Within HSE06, the Sn_Hf–W_Hf center in monoclinic HfO₂ (charge +1, spin 1/2, about C1 symmetry, nucleus: O with 1 W at 1.97 Å and 2 Hf at 2.10 to 2.17 Å, 1.97 Å from the atom with the most spin) is found to have a smallest-magnitude principal value of the ¹⁷O hyperfine tensor of 5.20 MHz, a principal component of A(¹⁷O) with the second-largest magnitude of 6.73 MHz, a ¹⁷O HFC principal value Aii (greatest in magnitude) of -11.2 MHz and a core-polarization contribution to the ¹⁷O isotropic hyperfine coupling constant of 2.42 MHz.